{"formula": "trigonal Li14Cd2O9", "sg": "P-3", "xc": "r2SCAN meta-GGA", "energy above hull [meV/atom]": 88, "cohesive energy [eV/atom]": 3.77, "density [g/cm³]": 3.14}
{"formula": "monoclinic KFe2PdBr8", "sg": "Cm", "xc": "HSE06 hybrid DFT", "sizes of the largest moments within atomic spheres (Fe) [μB]": 3.88, "sizes of the largest moments within atomic spheres (Pd) [μB]": 1.08, "sizes of the largest moments within atomic spheres (Br) [μB]": 0.14}
{"formula": "K2Mn3(HPO3)4", "sg": "R-3m", "xc": "r2SCAN+SOC", "magnetic anisotropy constant [MJ/m³]": -0.14, "magnetic anisotropy energy [meV per magnetic atom]": -0.088}
{"formula": "tetragonal RhPtIn2", "sg": "P4/mmm", "xc": "r2SCAN meta-GGA", "unscreened plasma energy of free electrons [eV]": 6.35, "least unscreened plasma energy over polarisations [eV]": 5.25, "lowest plasmon [eV]": 14.33, "sunlight absorbed by an opaque piece [%]": 43, "daylight through a 10 nm film [%]": 34, "width of hyperbolic range [eV]": 0.00}
{"formula": "HfPdPtCu", "sg": "I-4m2", "xc": "r2SCAN meta-GGA", "mean Bader basin volume (Hf) [Å³]": 12.1, "mean Bader basin volume (Pd) [Å³]": 16.8, "mean Bader basin volume (Pt) [Å³]": 20.1, "mean Bader basin volume (Cu) [Å³]": 12.4}
{"formula": "monoclinic Ca2CuRuO6", "sg": "P2_1/c", "xc": "r2SCAN meta-GGA", "volume [Å³/atom]": 11}
{"formula": "triclinic C17H9Cl2NO3Pb", "sg": "P-1", "xc": "r2SCAN+rVV10", "electron density of states mass [m_e]": 6.1, "effective density of conduction states at 300 K [per cm³]": 3.7e+20, "distance to the next conduction band [eV]": 0.14, "hole mass [m_e]": 6.5, "hole density of states mass [m_e]": 7.4, "effective density of valence states at 300 K [per cm³]": 5e+20}
{"formula": "tetragonal LaRu2Sb2", "sg": "I4/mmm", "xc": "r2SCAN meta-GGA", "field gradient Vzz (La) [×10²¹ V/m²]": -6.18, "field gradient's asymmetry (La)": 0.00, "quadrupole coupling size (La) [MHz]": 30.8, "highest NQR line (La) [MHz]": 6.60, "field gradient Vzz (Ru) [×10²¹ V/m²]": -2.13, "field gradient's asymmetry (Ru)": 0.00}
{"formula": "tetragonal BaAgAs", "sg": "I4_1md", "xc": "r2SCAN+rVV10", "energy above hull [meV/atom]": 42, "cohesive energy [eV/atom]": 3.72, "density [g/cm³]": 6.47}
{"formula": "tetragonal Ti5Mn4Au", "sg": "P4/mmm", "xc": "r2SCAN meta-GGA", "resistivity times mean free path along worst axis [×10⁻¹⁶ Ω m²]": 15.9, "spin polarisation of current [%]": 0.0}
{"formula": "rhombohedral Sc2Te3", "sg": "R-3", "xc": "r2SCAN shifted to the HSE06 gap+SOC", "calculated onset above band gap [eV]": 0.21, "onset of direct absorption at 10 per μm [eV]": 1.66, "direct absorption at 589 nm [per μm]": 25, "efficiency of an ideal solar cell 0.5 μm thick by direct absorption [%]": 16.4}
{"formula": "C16H17ClO6", "sg": "C2", "xc": "r2SCAN+rVV10", "calculated band gap [eV]": 4.1}
{"formula": "NdVGe3", "sg": "P63/mmc", "xc": "r2SCAN meta-GGA", "sunlight absorbed by an opaque piece [%]": 45, "daylight through a 10 nm film [%]": 13, "width of hyperbolic range [eV]": 0.00, "mean interband ε2 from 800 to 2500 nm": 19}
{"formula": "Zr6SiBi2", "sg": "P-62m", "xc": "r2SCAN meta-GGA", "colour CIELAB (L*)": 78, "colour CIELAB (a*)": 3, "colour CIELAB (b*)": 19, "colour CIELAB (C*)": 20}
{"formula": "orthorhombic SrGdAuTe3", "sg": "Cmcm", "case": "155Gd nuclear gamma resonance (NGR) spectrum", "xc": "r2SCAN+rVV10", "isomer shift against a source in SmPd3 (Gd) [mm/s]": 0.60, "quadrupole coupling (Gd) [mm/s]": -1.92, "field gradient Vzz (Gd) [×10²¹ V/m²]": -4.35, "field gradient's asymmetry (Gd)": 0.93}
{"formula": "tetragonal Sr2Zn3Al4Ge", "sg": "P-4m2", "xc": "r2SCAN meta-GGA", "absorption of a small sphere in water (400 to 700 nm) [μm²/μm³]": 12, "absorption of a small sphere in water (700 to 1350 nm) [μm²/μm³]": 6.5}
{"formula": "Zr3Sn", "sg": "Pmmn", "xc": "r2SCAN meta-GGA", "absorption of a small sphere in water (400 to 700 nm) [μm²/μm³]": 14, "absorption of a small sphere in water (700 to 1350 nm) [μm²/μm³]": 5.1}
{"formula": "rhombohedral TiNbC2", "sg": "R-3m", "xc": "r2SCAN meta-GGA", "absorption of a small sphere in water (400 to 700 nm) [μm²/μm³]": 9.4, "absorption of a small sphere in water (700 to 1350 nm) [μm²/μm³]": 11}
{"formula": "GeSe", "sg": "Imm2", "xc": "r2SCAN+rVV10 shifted to the HSE06 gap", "calculated onset above band gap [eV]": 0.55, "onset of direct absorption at 10 per μm [eV]": 2.20, "direct absorption at 589 nm [per μm]": 8.5, "efficiency of an ideal solar cell 0.5 μm thick by direct absorption [%]": 17.2}
{"formula": "orthorhombic BaCaPt2Sn4", "sg": "Amm2", "xc": "r2SCAN meta-GGA", "mean Bader charge (Ba) [e]": 1.21, "mean Bader charge (Ca) [e]": 1.42, "mean Bader charge (Pt) [e]": -1.42, "mean Bader charge (Sn) [e]": 0.05}
{"formula": "triclinic V2O3F3", "sg": "P1", "xc": "r2SCAN+U", "elastic constant (C45) [GPa]": 1.9, "elastic constant (C46) [GPa]": -2.3, "elastic constant (C56) [GPa]": -17.8}
{"formula": "orthorhombic Ni2Pt3Cu3", "sg": "Immm", "xc": "r2SCAN meta-GGA", "remark": "metallic, and in good metals electrons carry most of the heat", "bulk over shear modulus": 3.05, "longitudinal sound speed [km/s]": 4.56, "transverse sound speed [km/s]": 2.17, "mean sound speed [km/s]": 2.45, "Debye temperature [K]": 311, "minimum lattice thermal conductivity [W/(m K)]": 0.90}
{"formula": "Y6Ge2Se3S", "sg": "C2/m", "xc": "r2SCAN meta-GGA", "resistivity times mean free path along worst axis [×10⁻¹⁶ Ω m²]": 26.6}
{"formula": "orthorhombic Sc6Ir5Ag", "sg": "Immm", "xc": "r2SCAN meta-GGA", "absorption of a small sphere in water (400 to 700 nm) [μm²/μm³]": 23, "absorption of a small sphere in water (700 to 1350 nm) [μm²/μm³]": 4.3}